PtPdSr2O6 (space group R-3) by r2SCAN meta-GGA → nearest neighbours (Pt–O) 2.02 Å, nearest neighbours (Pd–O) 2.04 Å, nearest neighbours (Sr–O) 2.41 Å
Ta3V2Ru (space group P4/mmm) by r2SCAN meta-GGA → nearest neighbours (Ta–V) 2.72 Å, nearest neighbours (Ta–Ru) 2.74 Å
K2GeTe3O12 (space group R-3m) by r2SCAN meta-GGA → nearest neighbours (Te–O) 1.87 Å, nearest neighbours (Ge–O) 1.88 Å, nearest neighbours (K–O) 2.96 Å
Zn8Pt4Y (space group I4/mmm) by r2SCAN meta-GGA → nearest neighbours (Pt–Zn) 2.58 Å, nearest neighbours (Zn–Zn) 2.63 Å, nearest neighbours (Y–Zn) 3.02 Å
CaK4F6 (space group R-3c) by r2SCAN meta-GGA → nearest neighbours (Ca–F) 2.23 Å, nearest neighbours (K–F) 2.61 Å
Ti2Ni2Zn3 (space group R-3m) by r2SCAN meta-GGA → nearest neighbours (Ni–Zn) 2.38 Å, nearest neighbours (Ti–Ni) 2.45 Å, nearest neighbours (Zn–Zn) 2.53 Å
AlFe4VSi2 (space group R-3m) by r2SCAN meta-GGA → nearest neighbours (Fe–Si) 2.38 Å, nearest neighbours (V–Fe) 2.38 Å, nearest neighbours (Fe–Al) 2.41 Å
MoO2 (space group Pnma) by r2SCAN+U → nearest neighbours (Mo–O) 2.00 Å
Pd7Ti (space group I4/mmm) by r2SCAN meta-GGA → nearest neighbours (Pd–Pd) 2.71 Å, nearest neighbours (Ti–Pd) 2.71 Å
Al3IrSc2 (space group R-3m) by r2SCAN meta-GGA → nearest neighbours (Ir–Al) 2.61 Å, nearest neighbours (Sc–Al) 3.04 Å
Ga3ZnPt4Ca2 (space group P-4m2) by r2SCAN meta-GGA → nearest neighbours (Pt–Ga) 2.48 Å, nearest neighbours (Pt–Zn) 2.56 Å, nearest neighbours (Ca–Pt) 3.14 Å
HgMg4I8 (space group C2/m) by r2SCAN+rVV10 → nearest neighbours (Mg–I) 2.87 Å, nearest neighbours (Hg–I) 4.05 Å
CuLa3Ge3 (space group Imm2) by r2SCAN meta-GGA → nearest neighbours (Cu–Ge) 2.37 Å, nearest neighbours (Ge–Ge) 2.62 Å, nearest neighbours (La–Cu) 3.10 Å, nearest neighbours (La–Ge) 3.16 Å
C19H14FN3O3 (space group P-1) by r2SCAN+rVV10 → nearest neighbours (C–F) 1.36 Å
AgY2S (space group Cmcm) by r2SCAN meta-GGA → nearest neighbours (Y–S) 2.72 Å, nearest neighbours (Ag–Ag) 2.81 Å
Mg2ZrZn4 (space group Immm) by r2SCAN meta-GGA → nearest neighbours (Zn–Zn) 2.46 Å, nearest neighbours (Mg–Zn) 2.82 Å, nearest neighbours (Zr–Zn) 2.95 Å